Simulation summary

With HSE06 on r²SCAN+rVV10 geometries, we obtain for substitutional lanthanum at the Hf site in the 180° polarization domain wall lying on (110) in Pca2_1 Hf0.5Zr0.5O2 (with the tetragonal pattern reversed and the polar layers in register, cations ordered in planes that alternate along c, charge -1, defect at (0.5, 0.5, 0) of the non-polar parent's cell, one defect per 74 Å² of wall, wall moving with oxygen crossing the cation plane) (remark: not checked against measurements; depends on the cell's width) a pristine-wall migration barrier for the same area of wall of 0.283 eV. With scalar-relativistic PBE0, we obtain for an isolated pair of neutral Zr and In atoms (lowest electronic state found, spin-unrestricted) (remark: unlike r2SCAN's) a net number of unpaired electrons at 1.2 Å of 3, a net number of unpaired electrons at 1.3 Å of 3, a net number of unpaired electrons at 1.4 Å of 3, a net number of unpaired electrons at 1.5 Å of 1, a net number of unpaired electrons at 1.6 Å of 1 and a net number of unpaired electrons at 2 Å of 1. Calculations on the gas-phase dissociative electron attachment e⁻ + TiCpH3 → TiH3 + Cp⁻ with ωB97M-V//ωB97X-D3(BJ) (remark: not checked against measurements; unsure, as CCSD(T) disagrees) yield a 0 K thermochemical limit for the reaction of 2.02 eV. Calculations on the reaction B-O + H2 → B-H + H-O of one molecule with one B-O bond in borophosphosilicate glass (Si28B6P4O75, B:P:Si = 3:2:14) (attack on the B of one BO3 unit, at a 1.36 Å bond selected for a low-lying product, leaving O shared by 1 B and 1 Si at an angle of 149°) with r²SCAN+rVV10 (remark: not checked against measurements; the glass is a bond-switching model) yield an energy of the pre-reaction complex relative to the gas-phase molecule and the bare glass of -0.11 eV. Calculations on the reaction O-H* + O-SiPh(OMe)2* → (O)2SiPh(OMe)* + MeOH (later ligand exchange; following O-H* + SiPh(OMe)3 → O-SiPh(OMe)2* + MeOH; the grafted Si is bonded to one O of the surface) on amorphous SiO2 with 4.1 OH per nm² (1.45 nm² cell) with r²SCAN+rVV10 (remark: not checked against measurements; may be largely strain; one patch of a glass that a learned potential made) yield a net reaction energy to the desorbed, separated products of 1.44 eV, a ΔEr to the adsorbed product state, prior to desorption of 0.98 eV and an energy needed to release the adsorbed product into the gas phase of 0.45 eV. Calculations on h-BN (monolayer, free-standing), defect: Bi_B with dielectric-dependent range-separated hybrid r²SCAN yield a stable charge state at midgap Fermi level of 0.00 e, a most positive stable charge state of 0.00 e and a q_min (stable charge states) of -1 e. Calculations on a freestanding [100]-oriented nanowire, 0.48 nm in diameter, of cobalt in Fm-3m (6 atoms in one repeat length) with RPBE on rescaled PBEsol geometries (remark: not checked against measurements) yield an energy per atom relative to the bulk crystal at 0 K of 1.347 eV/atom and an excess energy per unit nominal surface area at 0 K of 2.37 J/m². Calculations on a Zn atom (neighbours O at 1.98, 2.00, 2.01 and 2.18 Å; nearest metal Zn at 2.71 Å; 3.96 Å from the defect) at interstitial H (charge 0; as H on metal; nearest metals Zn at 1.7 Å, Zn at 1.7 Å, Ga at 2.9 Å, Zn at 3.0 Å and Zn at 3.1 Å) in gallium zinc oxide (amorphous, 1 Ga per 5 Zn) with HSE06 on r²SCAN geometries (remark: a learned potential made the glass; the structure isn't a minimum in HSE06; the isotropic part lacks core polarization; this form is never the stable one in HSE06) yield a ⁶⁷Zn isotropic hyperfine parameter A_iso of -7.9 MHz, a ⁶⁷Zn HFC tensor principal value of least magnitude of -6.7 MHz, a ⁶⁷Zn HFC tensor principal value of intermediate magnitude of -8.3 MHz and a ⁶⁷Zn hyperfine principal value (largest in magnitude) of -8.8 MHz. Calculations on the Si monovacancy on the mixed Nb–Si termination of C40-phase NbSi2(11-20) (unreconstructed surface, lowest-energy termination) with r²SCAN + transition-state theory with r²SCAN vibrations (remark: this method missed its lab check on pure metals' adatoms; its lowest form is Si vacancy plus Si on Nb's site plus Nb on Si's site; this ideal face wouldn't be stable in equilibrium) yield a log10 of the defect diffusion coefficient along [001] in cm²/s at 300 °C of -17.5, a log10(δD_s / cm³ s⁻¹) at 100 °C along [001], stoichiometric crystal of -49.2, a log10(δD_s / cm³ s⁻¹) at 300 °C along [001], stoichiometric crystal of -34.8 and a log10(δD_s / cm³ s⁻¹) at 400 °C along [001], stoichiometric crystal of -30.8. Calculations on MoOCl3 adsorbed on Mo(110) with optB88-vdW//rev-vdW-DF2 (remark: the same calculation in rev-vdW-DF2 missed its lab check; some starts fell apart, so it may be short-lived) yield a binding energy to the surface (negative if bound) of -5.28 eV and a formation energy referenced to solid Mo and gas-phase HCl, H2O and H2 of -6.03 eV. Calculations on an In atom (bonded to 6 O at 2.10 to 2.30 Å) in amorphous 1:1:2 indium-gallium-zinc oxide (defect-free, melt-quenched sample 1) with HSE06 on r²SCAN geometries (remark: such values missed their lab check, which had only other elements; a learned potential made the glass) yield a ¹¹⁵In C_Q of 182 MHz. With rev-vdW-DF2, we obtain for the band of the bend of SiH bonded to three Si (6 modes per cell) at the reacting site before the step SiH2Cl* → SiH* + HCl(g) (at two bonded surface atoms (Si-SiH2Cl and Si-H)) on otherwise hydrogen-terminated Si(110) surface (supercell cross-section 1.3 nm²) an intensity-weighted mean harmonic frequency of 608 cm-1. Calculations on a Ga atom (neighbours O at 1.86, 1.86, 1.87 and 1.95 Å; nearest metal Ga at 3.05 Å; 4.72 Å from the defect) at an O vacancy (charge +1; the missing O was bonded to 2 Ga and 1 Zn; nearest metals Ga at 1.8 Å, Ga at 2.1 Å, Zn at 2.4 Å, Ga at 2.8 Å and Ga at 3.2 Å) in amorphous Ga-Zn oxide (Ga:Zn = 5:1) with HSE06 on r²SCAN geometries (remark: a learned potential made the glass; this form is never the stable one in HSE06) yield an integrated s spin density within the atom's PAW sphere of 0.010 electrons, a p component of the local spin magnetization in the PAW sphere of 0.006 electrons and a nd↑ − nd↓ in the atom's PAW sphere of 0.001 electrons. With HSE06 ΔSCF on r²SCAN geometries, we obtain for an O atom (neighbours Zn at 2.01 Å (which has 4 O), In at 2.12 Å (5 O), In at 2.24 Å (5 O)) in indium zinc oxide (amorphous, 1 In per 1 Zn) (defect-free, melt-quenched sample 1) (remark: not checked against measurements; a learned potential made the glass) an O 1s BE shift vs. mean O BE of the defect-free film of -0.07 eV. Calculations on the gas-phase formation of AlH(CH3)2 and CH3SiH2SiH3 from Al(CH3)3 and Si2H6 via ligand exchange with ωB97X-D3(BJ) yield an activation entropy at 298 K and 1 bar relative to the separated reactants on the singlet surface of -176.1 J/(mol K) and a zero-point energy correction to the activation enthalpy from separated reactants (singlet pathway) of 12.9 kJ mol⁻¹. Calculations on an extra O atom in amorphous Ta4N5 (in one cell, at the highest saddle of the easiest endless path, with nearby atoms Ta 1.96, Ta 2.05, Ta 2.11, N 2.15 Å away, without zero-point energy) with PBEsol on rescaled r²SCAN geometries (remark: not checked against measurements; for H in metallic glasses such barriers are mostly above the measured ones; a learned potential made the glass) yield an Ea per atom for permeation from triplet O2(g) of -1.27 eV.